SevenNet-l3i5 (machine-learned potential) predicts that Ca$_{2}$ZnO$_{3}$ (space group P$\bar{3}$m1) has a B$_{0}$ of 117 GPa.
PET-OMat-S (machine-learned potential) predicts that ordered PbS$_{0.125}$Se$_{0.875}$ (space group P$\bar{6}$m2) has a B$_{0}$ of 38 GPa.
MACE-MPA-0 (machine-learned potential) gives Ag$_{2}$CaSiSSe$_{3}$ (space group Cm) a B$_{0}$ of 33 GPa.
MACE-MPA-0 (machine-learned potential) gives W$_{5}$VN$_{6}$ (space group P3m1) (remark: doubtful: the cell is unstable against strain in DFT) a B$_{0}$ of 197 GPa.
DFT-PBEsol predicts that Ca$_{3}$Zn$_{2}$As$_{4}$ (space group C2/m) has a B$_{0}$ of 56 GPa.
PET-OMat-S (machine-learned potential) predicts that ordered Zr$_{0.5}$Ti$_{0.5}$Co (space group P4$_{2}$/mmc) has a B$_{0}$ of 129 GPa.
DFT-HSE06 predicts that ZrNiAuSi2 (space group I-4m2) (on the lattice of ZrNiCuSi2) has a B$_{0}$ of 253 GPa.
SevenNet-l3i5 (machine-learned potential) gives Ti$_{3}$SiB (space group Cmcm) a B$_{0}$ of 134 GPa.
DFT-r2SCAN predicts that Mn$_{2}$IrRu$_{2}$PtAl$_{2}$ (space group P$\bar{4}$m2) has a B$_{0}$ of 218 GPa.
PET-MAD-S 1.6 (machine-learned potential) predicts that ZnIn$_{2}$SnN$_{4}$ (space group Pm) has a B$_{0}$ of 139 GPa.
MACE-MPA-0 (machine-learned potential) gives Mn2NbVO8 (space group P2/m) a B$_{0}$ of 147 GPa.
SevenNet-l3i5 (machine-learned potential) gives Ba$_{2}$Mg$_{6}$SnSi$_{2}$ (space group Cm) a B$_{0}$ of 36 GPa.
PET-MAD-S 1.6 (machine-learned potential) predicts that HfIrGa5 (space group P4/mmm) has a B$_{0}$ of 98 GPa.
PET-OMat-S (machine-learned potential) gives W$_{2}$MnRu$_{3}$ (space group P4/mmm) (remark: not the ground state) a B$_{0}$ of 219 GPa.
SevenNet-l3i5 (machine-learned potential) predicts that tetragonal SmSb2O4Cl (space group P4/mmm, #123) has a B$_{0}$ of 72 GPa.
PET-MAD-S 1.6 (machine-learned potential) predicts that NbMoWPt2Si6 (space group P1) (P1 order with 100% unlike pairs) has a B$_{0}$ of 177 GPa.